First-principles data

According to HSE06, In2 Li1 Pt1 Ti2 [P-6m2] (remark: without LO-TO splitting) has a highest phonon wavenumber at q = 0 (without LO–TO splitting) of 413 cm-1. At the Stillinger-Weber (force field) level, Cd4 S6 Se1 Zn3 [R3m] (+1% biaxial (0001) strain at constant perpendicular cell length) (remark: without LO-TO splitting) shows a highest phonon wavenumber at q = 0 (without LO–TO splitting) of 437 cm-1. According to PET-OMat-S (machine-learned potential), W1 Zr4 [I4/m] (lattice parameters set to Ta4W values) (remark: without LO-TO splitting) has a highest phonon wavenumber at q = 0 (without LO–TO splitting) of 225 cm-1. According to SG4, Ba2NI [R-3m] (remark: without LO-TO splitting) has a highest phonon wavenumber at q = 0 (without LO–TO splitting) of 330 cm-1.